Simulation summary

According to PBEsol on HSE06 geometries, Re on Mg's site in MgO [Fm-3m] (charge +2, spin 3/2, about Oh symmetry) has a net spin on all the Mg atoms of 0.06 electrons, a net spin on all the O atoms of 0.85 electrons and a net spin on all the Re atoms of 2.09 electrons.